1. β-Si₃N₄(0001) (6.0 NH₂/nm², 6.0 NH/nm²), I atom (bonded to Si; accepting an H bond from N) of intact adsorbed SiH2I2, adsorbed at an areal density of 0.67/nm²: r2SCAN ΔSCF on r2SCAN+rVV10 geometries (remark: not checked against measurements) I 3d5/2 binding energy shift relative to I bonded to Si in gas-phase SiH₂I₂ -4.04 eV, I 3d5/2 binding-energy shift excluding final-state relaxation, relative to I bound to Si in gaseous SiH₂I₂ -2.89 eV, I 3d5/2 final-state shift (screening part only) vs. Si-bonded I in SiH₂I₂(g) -1.15 eV